First-principles data

With r2SCAN with HSE06 band edges, we obtain for the point defect Pb_Bi in monoclinic Ba₂BiTaO₆ (in the growth that favours it most) (remark: The perfect crystal gains by a distortion that a defect or a carrier set off in another calculation, so it is probably unstable at 0 K, and these numbers are for the undistorted form) an E_form (E_F at midgap) of -0.41 eV.